Simulation summary

## BaCu₆As₂ in P4/mmm
r2SCAN results
remark: has imaginary modes
most imaginary phonon frequency: -29 cm-1
highest phonon frequency: 271 cm-1

## Bi₂NbO₅F in Pca2₁
r2SCAN results
electron Frohlich coupling: 2.64
electron polaron binding: 159 meV
electron polaron mass: 1.7 m_e
mean longitudinal polar phonon: 61 meV

## Y₂Al₃Si₂ in C2/m
r2SCAN results
highest phonon frequency: 405 cm-1
mean phonon frequency: 224 cm-1
Debye temperature of the mean phonon frequency: 429 K
widest phonon gap: 46 cm-1
zero point energy: 41.6 meV/atom
isochoric specific heat at 298 K: 0.499 J/(g K)

## PdTeI₂ in P1̄, holes
r2SCAN + SOC results
remark: The undoped crystal's own electrons and holes change the coefficient by 10 μV/K or more up to 10¹⁸ per cm³ at 300 K, up to 10²⁰ at 600 K and up to 10²⁰ at 900 K, and the second set's often at heavier doping and lower temperature too. Those values, of which some even have their sign reversed, hang on the gap, and on giving electrons and holes the same relaxation time. r2SCAN usually makes a gap too narrow. HSE06 gives these bands a gap of 0.49 eV
highest power factor over relaxation time (with a coefficient of at least 100 microvolt per K, 300 K): 5.6 ×10¹⁰ W/(m K² s)

## Sr₂FeAl₃O₈ in P2₁
r2SCAN+U results
isochoric specific heat at 298 K: 0.571 J/(g K)

## monoclinic cobalt diarsenide, holes
r2SCAN + SOC results
remark: The undoped crystal's own electrons and holes change the coefficient by 10 μV/K or more up to 10¹⁸ per cm³ at 300 K, up to 10²⁰ at 600 K and up to 10²⁰ at 900 K, and the second set's often at heavier doping and lower temperature too. Those values, of which some even have their sign reversed, hang on the gap, and on giving electrons and holes the same relaxation time. r2SCAN usually makes a gap too narrow. HSE06 gives these bands a gap of 0.28 eV
Seebeck coefficient at 300 K (doping 1e+18 per cm³): 400 μV/K
Seebeck coefficient at 300 K (doping 1e+19 per cm³): 315 μV/K
Seebeck coefficient at 300 K (doping 1e+20 per cm³): 144 μV/K
Seebeck coefficient at 300 K (doping 1e+21 per cm³): 41 μV/K

## MgBeSi₂As₄ in I4̄
r2SCAN results
refractive indices for light polarised (across c): 3.043
refractive indices for light polarised (along c): 3.111

## LaY2ScSe6 in R3, electrons
r2SCAN + SOC results
highest power factor over relaxation time (300 K): 17 ×10¹⁰ W/(m K² s)
highest power factor over relaxation time (600 K): 32 ×10¹⁰ W/(m K² s)
highest power factor over relaxation time (900 K): 37 ×10¹⁰ W/(m K² s)

## TbCu₄In in F4̄3m, conduction-band electrons
r2SCAN + SOC results
remark: The undoped crystal's own electrons and holes change the coefficient by 10 μV/K or more up to 10²⁰ per cm³ at 300 K, up to 10²⁰ at 600 K and up to 10²⁰ at 900 K, and the second set's often at heavier doping and lower temperature too. Those values, of which some even have their sign reversed, hang on the overlap, and on giving electrons and holes the same relaxation time. r2SCAN can close a real gap. In the DFT code and without spin-orbit coupling, HSE06 gives these bands no gap
Seebeck coefficient at 600 K (doping 1e+18 per cm³): 6 μV/K
Seebeck coefficient at 600 K (doping 1e+19 per cm³): 2 μV/K
Seebeck coefficient at 600 K (doping 1e+20 per cm³): -33 μV/K
Seebeck coefficient at 600 K (doping 1e+21 per cm³): -59 μV/K

## CaSbAsO₆ in P3̄1c
r2SCAN results
vibrational free energy (50 K): 76 meV/atom
vibrational free energy (100 K): 75 meV/atom
vibrational free energy (200 K): 68 meV/atom
vibrational free energy (298 K): 55 meV/atom
vibrational free energy (600 K): -21 meV/atom
vibrational free energy (1000 K): -175 meV/atom

## PrAlH₆ in R3̄m, holes
HSE06 results
Seebeck coefficient at 600 K (doping 1e+18 per cm³): 698 μV/K
Seebeck coefficient at 600 K (doping 1e+19 per cm³): 501 μV/K
Seebeck coefficient at 600 K (doping 1e+20 per cm³): 307 μV/K
Seebeck coefficient at 600 K (doping 1e+21 per cm³): 146 μV/K

## sulvanite Cu3NbTe4 in P-43m
r2SCAN and r2SCAN+rVV10 results
remark: signs depend on the cell's orientation
ions' part of the Pockels coefficient (r41): -0.36 pm/V

## Sn(SO3)2 in P21/c, electrons
r2SCAN + SOC results
Seebeck coefficient at 900 K (doping 1e+18 per cm³): -689 μV/K
Seebeck coefficient at 900 K (doping 1e+19 per cm³): -491 μV/K
Seebeck coefficient at 900 K (doping 1e+20 per cm³): -296 μV/K
Seebeck coefficient at 900 K (doping 1e+21 per cm³): -119 μV/K

## CsFeMo2O8 in P-3
r2SCAN+U and HSE06 results
strongest infrared line: 792 cm-1
strongest infrared line's intensity: 6555 km/mol
total infrared intensity: 11016 km/mol
highest polar longitudinal frequency: 964 cm-1

## CuScOTe in P4/nmm
r2SCAN results
rms displacement at 298 K (Cu, c): 0.120 Å
rms displacement at 298 K (Cu, perpendicular to c): 0.133 Å
rms displacement at 298 K (Sc, c): 0.093 Å
rms displacement at 298 K (Sc, perpendicular to c): 0.083 Å
rms displacement at 298 K (O, c): 0.096 Å
rms displacement at 298 K (O, perpendicular to c): 0.077 Å

## CaCuIrO₅ in P1
r2SCAN results
mean phonon frequency (Ca): 194 cm-1
mean phonon frequency (Cu): 192 cm-1
mean phonon frequency (Ir): 189 cm-1
mean phonon frequency (O): 428 cm-1

## Pd(NO₃)₂ (palladium(II) nitrate) in P2₁/c, holes
HSE06 + SOC results
highest power factor over relaxation time (300 K): 14 ×10¹⁰ W/(m K² s)
highest power factor over relaxation time (600 K): 22 ×10¹⁰ W/(m K² s)
highest power factor over relaxation time (900 K): 24 ×10¹⁰ W/(m K² s)

## Ni2GeSi in Pmc21
r2SCAN results
phonon energy below which half of the resistivity at 77 K lies: 16 meV

## Ca₂BN₂Cl in Pnma
HSE06 results
electronic permittivity: 3.38
refractive index: 1.84
birefringence: 0.138
reflectance below the gap: 0.087
electronic polarisability: 10.7 Å³ per formula unit

## HfVBr₆ in P3̄1m, at 300 kelvin
r2SCAN+U+rVV10 results
median speed (heat carriers along the best direction): 2.7 km/s
median lifetime (heat carriers along the best direction): 14 ps

## YMgAl in P6̄2m
r2SCAN results
rms displacement at 298 K (Y, c): 0.084 Å
rms displacement at 298 K (Y, perpendicular to c): 0.090 Å
rms displacement at 298 K (Mg, c): 0.101 Å
rms displacement at 298 K (Mg, perpendicular to c): 0.095 Å
rms displacement at 298 K (Al, c): 0.084 Å
rms displacement at 298 K (Al, perpendicular to c): 0.095 Å

## SbF5 in C2/c
r2SCAN+rVV10 and r2SCAN results
electron Frohlich coupling: 4.09
electron polaron binding: 192 meV
electron polaron mass: 2.2 m_e
hole Frohlich coupling: 16.6
mean longitudinal polar phonon: 44 meV

## BaAl₄S₇ in Pmn2₁
r2SCAN results
electron Frohlich coupling: 2.99
electron polaron binding: 70 meV
electron polaron mass: 1.1 m_e
hole Frohlich coupling: 5.36
hole polaron binding: 129 meV
mean longitudinal polar phonon: 22 meV

## CaSO4 in P6422, at 300 K
r2SCAN results
lattice thermal conductivity within one 100 nm grain (a): 1.8 W/(m K)
lattice thermal conductivity within one 100 nm grain (b): 1.8 W/(m K)
lattice thermal conductivity within one 100 nm grain (c): 2.7 W/(m K)

## MnAl₂AsO₈ in Cmmm
r2SCAN+U results
mean phonon frequency (Mn): 325 cm-1
mean phonon frequency (Al): 381 cm-1
mean phonon frequency (As): 281 cm-1
mean phonon frequency (O): 510 cm-1

## HoAsSe in Pnma, at 600 kelvin
r2SCAN results
frequency below which heat is carried (50%): 76 cm-1
frequency below which heat is carried (90%): 142 cm-1

## LaAuTe₂ in Pbcm, at 300 kelvin
r2SCAN+rVV10 results
lattice thermal conductivity: 1.2 W/(m K)
isotopically pure lattice thermal conductivity: 1.2 W/(m K)
lattice thermal conductivity in 100 nm grains: 0.95 W/(m K)
lattice thermal diffusivity: 0.87 mm²/s
isochoric heat capacity: 1.39 MJ/(m³ K)
heat capacity weighted anharmonic linewidth percent of frequency: 2.5

## ABW-type RbAlSiO₄
r2SCAN results
rms displacement along one axis at 0 K (Rb): 0.055 Å
rms displacement along one axis at 0 K (Al): 0.045 Å
rms displacement along one axis at 0 K (Si): 0.042 Å
rms displacement along one axis at 0 K (O): 0.063 Å

## Mg2BN2Br in C2/c
r2SCAN results
energy above hull: 6 meV/atom
cohesive energy: 4.69 eV/atom
density: 3.00 g/cm³
experiment: Mg2BN2Br (monoclinic): density 3.004 g/cm³ (powder, X-ray density)

## Ru₂As₃P in Pm
r2SCAN results
remark: signs depend on the cell's orientation
piezoelectric stress coefficient (e31): -0.08 C/m²
piezoelectric stress coefficient (e32): -0.08 C/m²
piezoelectric stress coefficient (e33): 0.09 C/m²
piezoelectric stress coefficient (e35): 0.04 C/m²

## AgGeF5 in C2/c, holes
HSE06 + SOC results
remark: The holes are so heavy that they may hop rather than move in bands, which the calculation assumes
highest power factor over relaxation time (300 K): 3.3 ×10¹⁰ W/(m K² s)
highest power factor over relaxation time (600 K): 2.6 ×10¹⁰ W/(m K² s)
highest power factor over relaxation time (900 K): 2.2 ×10¹⁰ W/(m K² s)

## Ca2ZnPN in P21/m
r2SCAN results
strongest infrared line: 291 cm-1
strongest infrared line's intensity: 1320 km/mol
total infrared intensity: 4040 km/mol
highest polar longitudinal frequency: 676 cm-1